Simulation summary

We ran r2SCAN meta-GGA on thortveitite-type Y2Si2O7 (at 3 GPa) (remark: doubtful) and found that its orientationally averaged effective hole mass (harmonic average) is 2.375 m0.

We ran r2SCAN meta-GGA on ScBiSn2Se2S3 (space group Cm) (+2.4% biaxial strain in the (001) plane) and found that its orientationally averaged effective hole mass (harmonic average) is 0.370 m0, its E_strained − E_unstrained is 7.986 meV atom⁻¹ and its average in-plane stress (tensile positive) is 1.956 GPa.